formula, theory, remark, valence offset (film less substrate) [eV], conduction offset (film less substrate) [eV]
R-3m RbPrSe2(10-14) on F-43m ScNiBi(110), r2SCAN+rVV10 with HSE06 band edges, 4f levels left out, -1.80, 0.51
Pcca BiGaO3(001) on I4/mmm CaO2(001), r2SCAN+rVV10 with HSE06 band edges, -, -0.27, -2.44
film of lutetium pyrosilicate (110) (C2/m) on lanthanum fluoride selenide (101̄0) (P6₃/mmc), r2SCAN+rVV10 with HSE06 band edges, -, -2.18, 2.10
Pmc21 InGaN2(110) [wurtzite (10-10)] on P21 Te2O5(001), r2SCAN+rVV10 with HSE06 band edges, -, 1.34, -0.40
film of boron nitride (110) (F4̄3m) on molybdenum diselenide (0001) (P6₃/mmc), r2SCAN+rVV10 with HSE06 band edges, -, -2.66, 1.74
"P-4m2 HgCdTe2(112) [zincblende (110)] on I-42d ZnSnSb2(110), fit 4", r2SCAN+rVV10, not checked against measurements, -0.40, -0.40
film of copper aluminum diselenide (110) (I4̄2d) on lanthanum aluminate (101̄4) (R3̄c), r2SCAN+rVV10 with HSE06 band edges, -, 3.12, 0.19
film of lithium cobalt oxide (0001) (R3̄m) on disilicon dinitride oxide (100) (Cmc2₁), r2SCAN+rVV10 with HSE06 band edges, -, 1.82, -0.58
"film of zinc silicon arsenide (110) (I4̄2d) on AlInP₂ (112) (P4̄m2) [zincblende (110)], fit 3", r2SCAN+rVV10, not checked against measurements, 0.50, 0.02
film of YNiBi (110) (F4̄3m) on zinc germanium phosphide (110) (I4̄2d), r2SCAN+rVV10 with HSE06 band edges, -, 0.78, -0.87
film of zinc oxide (112̄0) (P6₃mc) on zirconia (210) (Pca2₁), r2SCAN+rVV10 with HSE06 band edges, -, 0.67, -2.31
film of lanthanum oxyorthosilicate (101̄) (P2₁/c) on neodymium oxyselenide (011̄1) (P3̄m1), r2SCAN+rVV10 with HSE06 band edges, 4f levels left out, -1.93, 1.33
film of zinc chloride (010) (Pna2₁) on tetracalcium trialuminate (100) (I4̄3m), r2SCAN+rVV10 with HSE06 band edges, -, -1.17, -1.20
film of molybdenum trioxide (100) (Pnma) on CaZn₂P₂ (101̄1) (P3̄m1), r2SCAN+rVV10 with HSE06 band edges, -, -3.05, -1.34
film of cadmium selenide (110) (F4̄3m) on germanium telluride (100) (Fm3̄m), r2SCAN+rVV10 with HSE06 band edges, -, -1.56, -0.45
film of magnesium ditelluride (100) (Pa3̄) on cadmium oxide (100) (Fm3̄m), r2SCAN+rVV10 with HSE06 band edges, -, 1.22, 2.08